ordered RhAs$_{0.5}$Sb$_{0.5}$ [P2$_1$/c, no. 14]; PET-OMat-S (machine-learned potential); shear modulus (Hill average): 44.00 GPa; Young's modulus (Hill average): 119.7 GPa; Poisson's ratio (Hill average): 0.360; longitudinal speed of sound in a polycrystal: 4.586 km/s; transverse speed of sound in a polycrystal: 2.146 km/s; elastic Debye temperature: 277.1 K
Ir3PtAl4 [P4/mmm]; PET-MAD-S 1.6 (machine-learned potential); shear modulus (Hill average): 71.63 GPa; Young's modulus (Hill average): 191.0 GPa; elastic constant C11: 328.4 GPa; elastic constant C12: 100.7 GPa; elastic constant C13: 179.1 GPa; elastic constant C33: 187.3 GPa
FeV$_{11}$ [Immm, no. 71]; SevenNet-l3i5 (machine-learned potential); shear modulus (Hill average): 50.46 GPa; Young's modulus (Hill average): 137.3 GPa; Poisson's ratio (Hill average): 0.361; longitudinal speed of sound in a polycrystal: 5.998 km/s; transverse speed of sound in a polycrystal: 2.801 km/s; elastic Debye temperature: 396.7 K
Al$_8$Cu$_2$Ag$_2$Pt$_3$Ni [Fmm2, no. 42]; PET-OMat-S (machine-learned potential); shear modulus (Hill average): 38.11 GPa; Young's modulus (Hill average): 103.3 GPa; highest zone-centre vibration of the computed cell: 397.8 cm⁻¹; energy of mixing from Pt2AgCuAl4 and Ni2AgCuAl4 in the Pmm2 structure: 10.10 meV/atom; Poisson's ratio (Hill average): 0.355; longitudinal speed of sound in a polycrystal: 4.500 km/s
TiCr$_2$Ag$_2$Se$_6$ [P$\bar{3}$1m, no. 162]; MACE-MPA-0 (machine-learned potential); shear modulus (Hill average): 9.73 GPa; Young's modulus (Hill average): 27.61 GPa; elastic constant C11: 87.59 GPa; elastic constant C12: 40.50 GPa; elastic constant C13: 46.41 GPa; elastic constant C33: 69.12 GPa
Sc$_5$As$_4$S [I4/m, no. 87]; PET-OMat-S (machine-learned potential); shear modulus (Hill average): 54.64 GPa; Young's modulus (Hill average): 135.4 GPa; elastic constant C11: 181.5 GPa; elastic constant C12: 46.41 GPa; elastic constant C13: 31.01 GPa; elastic constant C33: 199.1 GPa
CaPb4S5 [Immm]; PET-OMat-S (machine-learned potential); shear modulus (Hill average): 28.26 GPa; Young's modulus (Hill average): 72.11 GPa; Poisson's ratio (Hill average): 0.276; longitudinal speed of sound in a polycrystal: 3.758 km/s; transverse speed of sound in a polycrystal: 2.090 km/s; elastic Debye temperature: 232.7 K
Mo$_5$Ta$_2$ [I4/mmm, no. 139]; EAM (force field); shear modulus (Hill average): 103.6 GPa; Young's modulus (Hill average): 272.0 GPa; elastic constant C11: 373.1 GPa; elastic constant C12: 175.8 GPa; elastic constant C13: 174.7 GPa; elastic constant C33: 383.2 GPa